Computed values

formula & space group & case & functional & remark & E$_{form}$ [eV] \\
\hline
cubic LiMgPtSb & F$\bar{4}$3m, #216 & Pt$_{Sb}$[0], 32 atoms per supercell, pure elements as reference & SevenNet-0 (machine-learned potential) & - & -0.24 \\
La12Y3In & P4/mmm & neutral La-on-Y antisite (site 1 of 2), 32-atom cell, from the pure elements & r²SCAN+SOC & doubtful: it includes the strain energy of another functional's geometry & -0.05 \\
monoclinic Nb$_2$Te$_3$ & P2$_1$/m, #11 & V$_{Te}$[0] (3-fold site), 30-atom cell, Te-rich growth conditions & HSE06 hybrid DFT & doubtful: it includes the strain energy of another functional's geometry & 3.01 \\
hexagonal In$_3$PAs$_2$ & P6$_3$mc, #186 & F$_{i}$[0], 36 atoms per supercell, pure elements as reference & HSE06 hybrid DFT & doubtful: it includes the strain energy of another functional's geometry & -1.74 \\
orthorhombic Pd$_3$CuO$_6$ & Cmmm, #65 & Cu$_{Pd}$[0] (4-fold site), 30 atoms per supercell, pure elements as reference & SevenNet-l3i5 (machine-learned potential) & - & -0.47 \\
monoclinic Cd$_2$Sn$_2$PSb$_3$ & C2, #5 & V$_{Sn}$[0], 32 atoms per supercell, pure elements as reference & MACE-MPA-0 (machine-learned potential) & - & 0.87 \\
RbGeO6I & P312 & neutral Ge interstitial, 27-atom cell, from the pure elements & r2SCAN meta-GGA & - & 0.72 \\
tetragonal TaRh & P4/nmm, #129 & O$_{i}$[0], 32-atom cell, Rh-rich growth conditions & r2SCAN meta-GGA & - & -2.51 \\
tetragonal Y$_2$Ir$_4$GaGe$_3$ & P$\bar{4}$m2, #115 & V$_{Y}$[0], 30 atoms per supercell, pure elements as reference & r2SCAN meta-GGA & - & 4.39 \\
trigonal Sn$_4$Si$_3$Ge$_5$ & P3m1, #156 & Si$_{Sn}$[0] (site 4 of 4), 36 atoms per supercell, pure elements as reference & DFT (PBEsol) & - & -0.05 \\
tetragonal Nb$_2$PtSi$_2$ & P4/mbm, #127 & V$_{Nb}$[0], 30 atoms per supercell, pure elements as reference & optB86b-vdW & doubtful: it includes the strain energy of another functional's geometry & 1.42 \\
Sn12GeSiO16 & P3m1 & neutral O vacancy (site 6 of 8), 30-atom cell, from the pure elements & TPSS & doubtful: it includes the strain energy of another functional's geometry & 3.67 \\
monoclinic Ta$_2$MoAlN$_2$ & P2$_1$/m, #11 & V$_{N}$[0] (next to 1 Mo and 5 Ta), 24 atoms per supercell, pure elements as reference & HSE06 hybrid DFT & doubtful: it includes the strain energy of another functional's geometry & 2.45 \\
tetragonal Ti$_2$Ge & P4/nmm, #129 & H$_{i}$[0], 24-atom cell, Ti-rich growth conditions & DFT (PBEsol) & - & -0.78 \\
tetragonal Ti$_2$Ta$_2$Co & I4/mmm, #139 & Co$_{Ta}$[0], 25 atoms per supercell, pure elements as reference & BEEF-vdW & doubtful: it includes the strain energy of another functional's geometry & -0.93 \\
Y3Zr3TaN8 & R-3m & neutral Ta interstitial, 60-atom cell, from the pure elements & r2SCAN meta-GGA & doubtful & 0.25 \\
cubic ScMnFe$_4$ & F$\bar{4}$3m, #216 & Sc$_{Fe}$[0], 24 atoms per supercell, pure elements as reference & MACE-MPA-0 (machine-learned potential) & - & 1.05 \\
rhombohedral Sc$_2$Co$_3$Ga & R$\bar{3}$m, #166 & O$_{i}$[0], 24 atoms per supercell, pure elements as reference & r2SCAN meta-GGA & doubtful: the cells may be in different spin or electronic states, so their differences needn't come from the stated change & -4.51 \\
hexagonal Ti$_6$ZnBi & P$\bar{6}$m2, #187 & V$_{Ti}$[0] (site 1 of 2), 24 atoms per supercell, pure elements as reference & MACE-MPA-0 (machine-learned potential) & - & 1.37 \\
orthorhombic Mg$_3$Zn$_4$O$_7$ & Imm2, #44 & V$_{Zn}$[0] (site 1 of 2), 28 atoms per supercell, pure elements as reference & r2SCAN meta-GGA & - & 6.41 \\
tetragonal YV$_2$Al$_4$ & I4/mmm, #139 & Vac$_{V}$[0], 28 atoms per supercell, pure elements as reference & DFT (PBEsol) & doubtful & 2.63 \\
Sr3Pd & Cmcm & neutral O interstitial, 24-atom cell, Pd-rich & SevenNet-0 (machine-learned potential) & - & -4.51 \\
triclinic ZrTi$_4$VN$_6$ & P1, #1 & neutral vanadium antisite on the titanium site (site 2 of 4), 36 atoms per supercell, pure elements as reference & mBEEF & doubtful: it includes the strain energy of another functional's geometry & 1.54 \\
rhombohedral MgY$_2$GeO$_6$ & R$\bar{3}$, #148 & V$_{Mg}$[0], 40 atoms per supercell, pure elements as reference & SOGGA & - & 8.52 \\